First-principles data

FeGaIn in Pmmm by MACE-MPA-0 (machine-learned potential) → energy of formation -0.02 eV/atom
Hf2ScN in P6_3/mmc by rVV10 (remark: doubtful: it includes the strain energy of another functional's geometry) → energy of formation -0.87 eV/atom
LaLuO3 (lanthanum lutetium oxide) in P3m1 by MACE-MPA-0 (machine-learned potential) → energy of formation -3.62 eV/atom
Rh6PdCu in C2 by PBEsol → energy of formation 0.07 eV/atom
Ta2CrOs in P4/mmm by HSE06 → energy of formation -0.22 eV/atom
Hf3PtS7Se in P3m1 by r²SCAN+D3(BJ) → energy of formation -1.50 eV/atom
Ag4Cd4Bi in I4/mmm by PBEsol → energy of formation 0.00 eV/atom
WPt4Ag3 in I4/mmm by r2SCAN → energy of formation -0.02 eV/atom
PtIr3Ge2 in P-6m2 by r2SCAN → energy of formation -0.03 eV/atom
Ru2CuAl4 in R-3m by PBEsol → energy of formation -0.46 eV/atom
Zr2TiPd2Ni2As4 in Pm by PET-OMat-S+D3(BJ) (machine-learned potential) → energy of formation -0.81 eV/atom
Nb5Co in Cmmm by PET-OMat-S (machine-learned potential) → energy of formation 0.00 eV/atom
NaBaTeF in P4/nmm by r2SCAN → energy of formation -2.53 eV/atom
HfTi3Si2C6 in P3m1 by r2SCAN → energy of formation -0.28 eV/atom
CoNi2Si6 in I4/mmm by LDA (remark: doubtful: it includes the strain energy of another functional's geometry) → energy of formation -0.54 eV/atom
PbLaAgSe3 in P2_1/m by vdW-DF2 (remark: doubtful: it includes the strain energy of another functional's geometry) → energy of formation -1.02 eV/atom
Pd5Ni2Sb in I4/mmm by PBEsol → energy of formation -0.17 eV/atom
Na2InGaS4 in Amm2 by PBEsol → energy of formation -0.86 eV/atom
PtIrNi in P3m1 by r²SCAN+rVV10 (remark: doubtful: it includes the strain energy of another functional's geometry) → energy of formation 0.07 eV/atom
Hf3S3Se2Te in P3m1 by LDA (remark: doubtful: it includes the strain energy of another functional's geometry) → energy of formation -1.41 eV/atom
Mn5Co6Zn in Cmmm by PBEsol → energy of formation 0.00 eV/atom
Ti2Nb2B3 in R-3m by MACE-MPA-0 (machine-learned potential) → energy of formation -0.39 eV/atom
CoPt4Ni3Si4 in Pm by TPSS (remark: doubtful: it includes the strain energy of another functional's geometry) → energy of formation -0.60 eV/atom
ZrScGa4 in P6/mmm by RPA@r²SCAN → energy of formation -0.53 eV/atom